Compound	Space group	Method	Remark	net magnetic moment μ [Bohr magnetons per atom]
ordered Ba0.5Sr0.5Zr4Tc3Bi	#51	r2SCAN meta-GGA	-	0.00
Cu5S3	#12	DFT (PBEsol)	-	0.00
Li3LaAs2	#31	r2SCAN meta-GGA	-	0.00
ZnBe2SeS2	#36	r2SCAN+rVV10	-	0.00
Cu14Hg3Si7Se24	#1	r2SCANh	-	0.00
ordered GeTa0.5Nb1.5Te4	#1	r2SCAN+rVV10	-	0.00
Cu2Se	P-3m1	DFT (PBEsol)	-	0.00
Y2AgGaO5	#187	r2SCAN meta-GGA	-	0.00
K2Ba6Ge4Te5	C2	r2SCAN+rVV10	-	0.00
ordered Ba0.5Sr0.5TiO3	#15	HSE06 hybrid DFT	-	0.00
GeSeS	#24	r2SCAN+rVV10	-	0.00
Ag16Al8B7PSe32	#81	r2SCANh	-	0.00
Cs2Th2As3	#166	rev-vdW-DF2	-	0.00
Mg9Sb2Te6	P-3m1	r2SCAN+rVV10	-	0.00
NaGdNiWO6	#4	HSE06 hybrid DFT	-	0.00
Y2GeS4	Fd-3m	r2SCAN+rVV10	-	0.00
Gd4Ti3O12	P21/c	r2SCAN meta-GGA	the magnetic order is undecided	0.00
baria	#129	r2SCAN+rVV10	-	0.00
Cs4Ge9	#107	HSE06 hybrid DFT	-	0.00
V2W4O17	P1	r2SCAN meta-GGA	-	0.00
Li2AgSb	#216	r2SCAN+rVV10	-	0.00
lithium bismuthate	#52	r2SCAN meta-GGA	-	0.00
Cu5Ge	#12	r2SCAN meta-GGA	-	0.00
CeB2C2	#127	r2SCAN meta-GGA	-	0.00
strontium metasilicate	#15	r2SCAN meta-GGA	-	0.00
Ce3Ge2Si	#63	r2SCAN meta-GGA	-	0.00
LaTa2VO9	#33	r2SCAN meta-GGA	-	0.00
SmAl4C3N	#11	r2SCAN meta-GGA	4f moments left out	0.00
Ti16Ga7C8Br	#187	r2SCAN meta-GGA	-	0.00
Pb2Ir2O7	#227	r2SCAN meta-GGA	-	0.00
LiNiN	Pmc21	r2SCAN meta-GGA	-	0.00
MnNiGa2	#12	r2SCAN meta-GGA	-	0.00